tetragonal Co₂HfSi₂ (space group I4/mmm), -3% biaxial strain parallel to (100) by BLYP -> N(E) within ~0.2 eV of E_F 0.612 states/eV per atom, strain energy 25.63 meV atom⁻¹, mean biaxial stress (tension positive) -10.22 GPa
Bi3AsS6 (space group R3m) by r2SCAN+rVV10 -> computed bandgap energy 0.58 eV
hexagonal Ti₂Si (space group P6₃/mmc) by DFT-LDA -> total-energy difference E − E_P-62m 19.48 meV atom⁻¹
orthorhombic CuCdVO₄ (space group Cmcm) by r2SCAN+D3(BJ) -> computed bandgap energy 1.18 eV
monoclinic SO₃ (space group P2₁/c), +3% biaxial strain parallel to (010) by rVV10 -> strain energy 2.018 meV atom⁻¹, mean biaxial stress (tension positive) 0.724 GPa
tetragonal TiSiO₄ (space group I4₁/a), at the lattice parameters of ZrSiO₄ by DFT (r2SCAN) -> lowest optical phonon frequency at Γ (imaginary shown as negative) 130.1 cm-1, average electronic part of the relative permittivity 5.950, isotropically averaged refractive index n(λ → ∞) 2.439, birefringence Δn (n_e − n_o) -0.087
monoclinic ordered Zr₀.₇₅Ti₀.₂₅Se₀.₅Te₁.₅ (space group P2/m), +2% biaxial strain parallel to (001) by DFT (r2SCAN) -> N(E) within ~0.4 eV of E_F 0.296 states/eV per atom
AuAl (space group Pm-3m), on the lattice of PdAl by MS1 -> computed bandgap energy 0.00 eV [observed: unstrained AuAl (phase not stated): band gap = 0 eV (metallic, no gap)]
Ca2RhNiZn (space group Imm2) by PET-OMat-S (machine-learned potential) -> volume 20.0 Å^3/atom
monoclinic Mg₂Bi₂O₇ (space group C2/m), at the lattice parameters of Mg₂V₂O₇ by DFT (PBEsol) (remark: doubtful) -> average electronic part of the relative permittivity 5.897, isotropically averaged refractive index n(λ → ∞) 2.428
scheelite LuNbO₄ (space group I4₁/a) by DFT (r2SCAN) (remark: doubtful) -> electron band mass 2.30 m_e
orthorhombic Sr₂CdPSb (space group Cmc2₁) by hybrid DFT (HSE06) -> ΔH_f -1.00 eV/atom
tetragonal AgCuIn₂S₄ (space group I-42m) by HISS -> volume 22.7 Å^3/atom
ZnAsSe2S (space group P-1), on the lattice of ZnPSe2S by HSE06+D3(BJ) -> computed E_g^dir 2.074 eV
orthorhombic ScSbO₄ (space group Cmmm), -3% biaxial strain parallel to (010) by TASK -> computed bandgap energy 3.77 eV
tetragonal SrLa₂S₂F₄ (space group I4/mmm), (001) plane strained biaxially by +1%, remaining dimensions unchanged by r2SCAN+rVV10 -> computed E_g^dir 2.237 eV
Nb2CuSn (space group P4/mmm) by DFT (PBEsol) -> room-temperature resistivity 15.8 uOhm cm
trigonal Be₃Zn₃Se₅Te (space group P3m1) by DFT (r2SCAN) -> lowest optical phonon frequency at Γ (imaginary shown as negative) 34.23 cm-1
monoclinic AsSO₃F (space group P2₁/m) by hybrid DFT (HSE06) -> volume 17.7 Å^3/atom
cubic Mg₃PBr₃ (space group Pm-3m) by PET-OMAD-S (machine-learned potential) -> compression modulus 51 GPa
trigonal MgCd₂S₃ (space group P-3m1) by DFT (r2SCAN) -> lattice parameter a 3.800 angstrom, cell parameter along the c axis 9.327 angstrom, crystallographic density D_x 4.915 g/cm3, average nearest-neighbor distance 2.672 angstrom, shortest Mg–neighbor distance in the first coordination shell 2.631 angstrom, largest Mg–ligand distance in the first coordination shell 2.631 angstrom
NH4I (space group Imm2) by hybrid DFT (HSE06) (remark: doubtful: the pseudopotential, basis or grid may have caused an error) -> computed bandgap energy 7.92 eV
Ta5Ru3 (space group Cmmm) by optB88-vdW -> volume 16.3 Å^3/atom
tetragonal Rb₃CdH₅ (space group I4/mcm), +1.6% biaxial strain parallel to (001) by PET-MAD-S 1.6 (machine-learned potential) -> volume 21.5 Å^3/atom